Computed values

Crystal & Symmetry & System & Functional & Remark & Result \\
\hline
AgAsS & Pnma & - & r2SCAN+rVV10 & - & E$_f$ -0.10 eV atom⁻¹ \\
orthorhombic yttrium scandium selenide YScSe$_3$ & Pnma & - & r2SCAN+rVV10 & - & bulk modulus K 70 GPa \\
PbTi2O6 & P-31m & temperature: 300 & r2SCAN meta-GGA & - & maximum directional lattice thermal conductivity at 300 K from the Boltzmann transport equation with r2SCAN 7.16 W/(m·K); κ$_L$ (avg., isotopically pure, 300 K, r2SCAN-BTE) 6.97 W/(m·K); 4ph scattering rate Γ$_{4ph}$ normalised by the total rate for heat-carrying modes at 300 K (BTE with r2SCAN force constants) 12.2 %; mean free path above which phonons carry half of the heat at 300 K (Boltzmann transport, r²SCAN) 65.6 nm; κ$_{lat}$ along the a axis at 300 K from the phonon Boltzmann equation in r2SCAN 7.16 W/(m·K); b-axis lattice thermal conductivity at 300 K from the Boltzmann transport equation with r2SCAN 7.16 W/(m·K) \\
CaBiSe2Br & C2/m & - & r2SCAN meta-GGA & - & E$_f$ -1.35 eV atom⁻¹ \\
(20$\bar{1}$) monoclinic holmium molybdenum carbide Ho$_2$Mo$_2$C$_3$ surface & C2/m & - & r2SCAN meta-GGA & - & work function Φ 2.57 eV \\
(111) orthorhombic intermetallic CePdIn$_4$ surface & Cmcm & - & r2SCAN meta-GGA & - & work function Φ 3.70 eV \\
(101) orthorhombic yttrium gold oxide YAuO$_3$ surface & Pbcm & - & r2SCAN meta-GGA & - & E$_{surf}$ 1.09 J/m2 \\
rhombohedral Bi$_3$AsS$_3$ & R3m & - & r2SCAN+D4 & - & shear modulus 18 GPa; Young's modulus of elasticity 46 GPa \\
SrO3 & Aea2 & - & HSE06 hybrid DFT & - & calculated direct gap E$_g$^dir 4.46 eV \\
monoclinic intermetallic Co$_2$In$_3$ & C2/m & - & r2SCAN meta-GGA & - & shear modulus 45 GPa; Young's modulus of elasticity 114 GPa \\
(221) orthorhombic calcium tin fluoride Ca$_3$SnF$_2$ surface & Cmcm & - & r2SCAN meta-GGA & - & E$_{surf}$ 0.66 J/m2 \\
tetragonal nickel tantalum oxide NiTaO$_4$ & I4$_1$md & - & r2SCAN+U & - & ρ 7.83 g/cc; E$_{compound}$ − E$_{competing}$ phases 90 meV atom⁻¹ \\
Ge5Te6 & R-3 & (0001) surface & r2SCAN meta-GGA & may be polar & E$_{surf}$ 0.18 J/m2 \\
trigonal AlSiSe$_3$ & P$\bar{3}$1m & - & DD-r2SCANH with spin-orbit coupling & - & calculated band gap 3.02 eV \\
rhombohedral scandium thallium phosphide Sc$_2$TlP & R$\bar{3}$m & - & Boltzmann equation in r2SCAN & without scattering by electrons; metallic, and in good metals electrons carry most of the heat; the lattice part leaves out scattering by electrons, so may be too high & ratio of largest to smallest principal lattice thermal conductivity at 300 K from the phonon Boltzmann equation at the r²SCAN level 1.23; smallest principal value of the lattice thermal conductivity tensor at 300 K from the Boltzmann transport equation with r²SCAN 3.75 W/(m·K); directionally averaged lattice contribution to the thermal conductivity at 300 K (DFT, r2SCAN) 4.04 W/(m·K) \\
Na2Mn3O7 & P-1 & - & r2SCAN+U with the gap of HSE06, with independent particles & - & film k at 193 nm 1.41; index of refraction of the film at 193 nm 1.89 \\
(0001) hexagonal sodium nickel germanide NaNi$_2$Ge surface & P6$_3$/mmc & non-spin-polarized & r2SCAN meta-GGA & - & work function Φ 1.83 eV \\
rhombohedral calcium palladium germanide Ca$_2$Pd$_3$Ge & R$\bar{3}$m & wavelength: 1240, thickness: 10 & r2SCAN meta-GGA & - & minimum principal-axis plasma energy ħω_p,min 3.50 eV; median-to-maximum ratio of the plasma frequencies along the three principal axes 0.66; reflectance at 1240 nm 69 %; plasmonic figure of merit −ε′/ε″ at 1240 nm 0.10; CIELAB L* 83; a* -1 \\
(0001) trigonal calcium magnesium arsenide CaMg$_2$As$_2$ surface & P$\bar{3}$m1 & - & r2SCAN meta-GGA & - & E$_{surf}$ 0.71 J/m2 \\
cubic intermetallic CeSn$_3$ & Pm$\bar{3}$m & - & r2SCAN meta-GGA & the magnetic order is undecided & net magnetization 0.26 μ_B/atom \\
monoclinic UFeGe & - & - & r2SCAN meta-GGA & - & median-to-maximum ratio of the plasma frequencies along the three principal axes 0.79; flat-surface absorptance averaged over the solar spectrum 46 %; visible light transmittance of a film 10 nm thick 21 %; plasmonic figure of merit −ε′/ε″ at 633 nm 0.00; reflectance at 633 nm 52 %; polarised reflectance contrast ΔR at 633 nm 4 points \\
NaGeBO4 & I-4 & - & HSE06 hybrid DFT & - & κ$_L$ along the highest-κ$_L$ direction (BTE, HSE06, 300 K) 10.34 W/(m·K) \\
tetragonal calcium indium oxide Ca$_4$InO$_5$ & I4/m & - & DFT (PBEsol) & - & E$_f$ -2.62 eV atom⁻¹ \\
monoclinic intermetallic Co$_3$Pd$_4$ & C2/m & - & r2SCAN meta-GGA & - & E$_f$ 0.04 eV atom⁻¹ \\